{"formula": "Sb2SeTe2", "case": "freestanding sheet", "xc": "HSEsol", "ionization energy [eV]": 5.27}
{"formula": "AlGaInAs3", "case": "(10-10)-oriented film, about 7 Å thick (on the ordered crystal's own axes)", "xc": "HSE03", "ionization energy [eV]": 5.18}